First-principles data

At the r²SCAN level, Na5SbO5 (C2/c) shows a theoretical band gap of 2.30 eV.
At the r²SCAN level, Ba4SrIn2 (R-3m) shows a modulus of the indium nuclear quadrupole coupling e²Qq/h of 26.0 MHz and a highest NQR transition frequency for In of 4.33 MHz.
At the r²SCAN level, Sr2In3 (Fdd2) shows an elastic constant C11 of 58.2 GPa, an elastic constant C12 of 29.8 GPa, an elastic constant C13 of 16.5 GPa, an elastic constant C22 of 55.3 GPa, an elastic constant C23 of 23.2 GPa and an elastic constant C33 of 64.4 GPa.
According to HSE06, In4GeSb2Te (I-42m) has a theoretical direct gap Eg^dir of 0.39 eV, a theoretical band gap in the presence of spin-orbit coupling of 0.16 eV and a theoretical lowest direct energy gap with spin–orbit effects of 0.16 eV.
At the r²SCAN level, VCrC2 (R-3m) shows an average QTAIM atomic volume of V of 7.3 Å^3, an average QTAIM atomic volume of Cr of 7.6 Å^3 and an average QTAIM atomic volume of C of 10.3 Å^3.
At the r²SCAN level, Ni2Ir (Immm) shows a number of electrons in occupied 3d states per Ni atom of 8.7, an EF-referenced center of mass of the occupied Ni 3d partial DOS of -2.28 eV, a number of electrons in occupied 5d states per Ir atom of 8.0 and an EF-referenced center of mass of the occupied Ir 5d partial DOS of -3.57 eV.
According to r2SCAN shifted to the HSE06 gap, SrThN2 (P63/mmc) has a theoretical onset energy in excess of the band gap Eg of 0.17 eV, a direct absorption onset at α = 10 μm⁻¹ of 2.63 eV, an absorption coefficient at 589 nm from direct transitions of 2.7 per μm and an ideal solar cell efficiency for a 0.5 μm thick absorber with direct absorption only of 20.1 %.
According to r²SCAN, Rh5Pt7 (C2/m) has a formation energy of -0.03 eV atom⁻¹.
According to r²SCAN, Ca3RuC4 (C2/m) has a 450 nm reflectance of 39 %, a 550 nm reflectance of 39 %, a 633 nm reflectance of 39 % and a 650 nm reflectance of 40 %.
According to HSE06, In2HfI6 (R-3) has a theoretical band gap of 2.47 eV.
According to r²SCAN, Mg4Ag5In (P4/mmm) has a D(EF) of 0.27 per eV per atom.
At the r²SCAN level, L12 UIr3 shows a shortest U–Ir distance of 2.85 angstrom.